{"formula": "Sr2BiI(11-20)", "sg": "R-3m, no. 166", "case": "7.3 Å film", "xc": "r2SCAN meta-GGA", "E_vac − E_CBM [eV]": 2.9}
{"formula": "KBiO2(100)", "sg": "C2/c, no. 15", "case": "9.6 Å film", "xc": "r2SCAN meta-GGA", "E_vac − E_CBM [eV]": 3.0}
{"formula": "PtOF2", "case": "substitutional Se impurity at the F site (2-fold site) in a sheet, 1 in 16", "xc": "r2SCAN+D3(BJ)-ATM", "remark": "doubtful", "E_vac − E_CBM [eV]": 7.2}
{"formula": "ordered CdS0.4Se0.6(100)", "sg": "Imm2, no. 44", "case": "4.2 Å film", "xc": "DFT-LDA", "E_vac − E_CBM [eV]": 4.0}
{"formula": "ScSeCl", "case": "neutral Sc vacancy in a sheet, 36-atom cell", "xc": "HSE12", "remark": "doubtful", "E_vac − E_CBM [eV]": 6.2}
{"formula": "VTeI", "sg": "P2_1/m, no. 11", "case": "2D form, 1 layer", "xc": "DFT-LDA", "E_vac − E_CBM [eV]": 4.6}
{"formula": "SrAgTeF", "sg": "P4/nmm", "case": "(100) surface, 4.3 Å film", "xc": "DFT-LDA", "E_vac − E_CBM [eV]": 2.9}
{"formula": "BaPdS2", "case": "(110) slab, about 11 Å thick, with Ca for the outermost Ba", "xc": "WC", "E_vac − E_CBM [eV]": 3.7}
{"formula": "Ca4AlSn3", "sg": "I4/mcm", "case": "(101) surface, 10.6 Å film", "xc": "HSE06 hybrid DFT", "E_vac − E_CBM [eV]": 3.1}
{"formula": "CsInBr3", "sg": "P-1", "case": "(010) surface, 7.5 Å film", "xc": "DFT-LDA", "E_vac − E_CBM [eV]": 3.1}
{"formula": "Al2SiS(110)", "sg": "I-42d, no. 122", "case": "15.7 Å film", "xc": "WC", "E_vac − E_CBM [eV]": 4.4}
{"formula": "beta-RbCuC2(110)", "case": "12.6 Å film", "xc": "TASK", "E_vac − E_CBM [eV]": 1.6}
{"formula": "TlF(010)", "sg": "Pmmn, no. 59", "case": "17.8 Å film", "xc": "HSE06 hybrid DFT", "E_vac − E_CBM [eV]": 2.0}
{"formula": "KAg3Te2(110)", "sg": "C2/m, no. 12", "case": "8.6 Å film", "xc": "DFT (PBEsol)", "E_vac − E_CBM [eV]": 3.1}
{"formula": "SbAsTe3", "sg": "Pnma", "case": "sheet, 1 layer", "xc": "HSE06+D3", "E_vac − E_CBM [eV]": 3.9}
{"formula": "ZrS2(001)", "sg": "Fd-3m, no. 227", "case": "12.9 Å film", "xc": "DFT (PBEsol)", "E_vac − E_CBM [eV]": 5.4}
{"formula": "Ca2AuBi(110)", "sg": "Fm-3m, no. 225", "case": "5.3 Å film", "xc": "DFT (PBEsol)", "E_vac − E_CBM [eV]": 3.1}
{"formula": "MgBeSe2(11-20)", "sg": "P3m1, no. 156", "case": "5.8 Å film", "xc": "PBEsol+D3(BJ)", "E_vac − E_CBM [eV]": 3.0}
{"formula": "KScSe2(11-20)", "sg": "R-3m, no. 166", "case": "9.9 Å film", "xc": "HISS", "E_vac − E_CBM [eV]": 2.4}
{"formula": "Mg2Cd3S4Se", "sg": "Imm2", "case": "(010) surface, 8.2 Å film", "xc": "r2SCAN meta-GGA", "E_vac − E_CBM [eV]": 3.8}
{"formula": "ordered InSe0.5S0.5", "sg": "Imm2, no. 44", "case": "2D form, 1 layer", "xc": "r2SCAN+D3(BJ)", "E_vac − E_CBM [eV]": 4.3}
{"formula": "ScTlGeCl6", "case": "(11-20) slab, about 10 Å thick (on the ordered crystal's own axes), with I for the outermost Cl", "xc": "DFT (PBEsol)", "E_vac − E_CBM [eV]": 3.7}
{"formula": "HgGa2Po4(101)", "sg": "I-42m, no. 121", "case": "16.5 Å film", "xc": "HSE06 hybrid DFT", "E_vac − E_CBM [eV]": 4.3}
{"formula": "Li2SnO3(100)", "sg": "Cmc2_1, no. 36", "case": "5.0 Å film", "xc": "DFT-LDA", "E_vac − E_CBM [eV]": 4.1}